Task: estimate the r2SCAN+rVV10 result for MgCl2O4 (C2/c, #15).
Answer: wavenumber of the lowest optical phonon at the Γ point 69 1/cm and highest Γ-point phonon frequency including LO–TO splitting 1005 1/cm

Q: What does r2SCAN with independent particles and r2SCAN's gap, where absorption reaches 1 per μm give for AgSiAs (R3m, #160) (remark: by direct transitions alone, 0.51 eV above the indirect gap)?
A: The photon energy at α = 1 × 10⁴ cm⁻¹ is 1.49 eV.